DFT results

Crystal	System	Functional	Remark	Net spin on the atom (in its Voronoi cell) [electrons]
ferroelectric orthorhombic hafnium oxide	(Al_Hf–V_O) defect complex, charge +2, spin 1/2, on the O site with 4 Hf at a mean 2.18 Å, about C1 symmetry, nucleus: Hf with 7 O at 2.01 to 2.32 Å, 2.32 Å from the atom with the most spin	PBEsol on HSE06 geometries	the electron may be partly the host's own	-0.005